First-principles data

Q: What does r²SCAN give for Mn1 Pt2 Se6 in P$\bar{3}$1m, #162?
A: The energy gain ΔE of the spin-spiral (SS) state vs. the lowest collinear state is 1.2 meV per magnetic atom, the spin-spiral twist rate q is 387 ° per nm, the real-space periodicity of the spiral magnetic order is 9 Å and the spin-spiral turn angle between the closest neighbors that turn, measured from collinear alignment is 48 deg.

Q: What does r²SCAN+U give for Mn3 Ni2 O8 in C2/m, #12?
A: The energy gain ΔE of the spin-spiral (SS) state vs. the lowest collinear state is 0.0 meV per magnetic atom, the spin-spiral twist rate q is 0 ° per nm, the spin-spiral turn angle between the closest neighbors that turn, measured from collinear alignment is 0.00 deg and the proportion of the spin-twist energy penalty cancelled by competing interactions is 10 %.